1. (0001)-oriented La₂Ni₂S surface [R3̄m]: r2SCAN specific surface energy 1.08 J/m^2
2. (112̄0)-oriented ordered Ga₀.₁₂₅Al₀.₈₇₅Sb surface [P3m1]: r2SCAN specific surface energy 0.61 J/m^2